Computed values

Calculations on CoRh (C2/m) with MACE-MPA-0 (machine-learned potential) yield a volume of 12.9 Å3/atom.